Computed values

r²SCAN run on Nb3Ru (Immm) finished: mean density of states in a window of roughly ±0.2 eV centred on EF = 0.578 states/eV per atom, ⟨vF⟩ = 5.386 10⁵ m/s, ħω_p (directional average) = 5.960 eV, directionally averaged resistivity–mean free path product = 9.726 10⁻¹⁶ Ω m²
LDA (VWN) run on MgTaPt₂ (P4/mmm) finished: mean density of states in a window of roughly ±0.2 eV centred on EF = 0.377 states/eV per atom, ⟨vF⟩ = 6.469 10⁵ m/s
HSE run on RuCu3Al4 (P4/mmm) finished: mean density of states in a window of roughly ±0.2 eV centred on EF = 0.189 states/eV per atom
BEEF-vdW run on TaZrC2 (R3m), on the lattice of TaNbC2 finished: mean density of states in a window of roughly ±0.2 eV centred on EF = 0.443 states/eV per atom, ⟨vF⟩ = 3.759 10⁵ m/s
r²SCAN+rVV10 run on SrPtGa2Si (I4mm) finished: mean density of states in a window of roughly ±0.2 eV centred on EF = 0.382 states/eV per atom
r²SCAN+rVV10 run on Ga₄NP₂Sb (P3m1), +2% uniaxial strain along [1-100], other dimensions held finished: mean density of states in a window of roughly ±0.2 eV centred on EF = 0.091 states/eV per atom
r²SCAN run on RuCo₃Ni₂ (P3m1) finished: mean density of states in a window of roughly ±0.2 eV centred on EF = 0.861 states/eV per atom, near-EF spin polarization = -33.50 %, maximum local spin moment = 1.956 μ_B
HSE run on CaAu₅ (F-43m), on the lattice of SrAu5 (remark: doubtful) finished: mean density of states in a window of roughly ±0.2 eV centred on EF = 0.283 states/eV per atom
HSE run on YNi₃Zn₂ (P6/mmm) finished: mean density of states in a window of roughly ±0.2 eV centred on EF = 0.418 states/eV per atom
vdW-DF3-opt2 run on ScZrRuRh (P4mm) (remark: doubtful) finished: mean density of states in a window of roughly ±0.2 eV centred on EF = 0.368 states/eV per atom, ⟨vF⟩ = 3.212 10⁵ m/s
LDA run on Hf2CuIr (Fm-3m) finished: mean density of states in a window of roughly ±0.2 eV centred on EF = 0.704 states/eV per atom
AM05 run on V₅Pt (Cmmm) finished: mean density of states in a window of roughly ±0.2 eV centred on EF = 0.855 states/eV per atom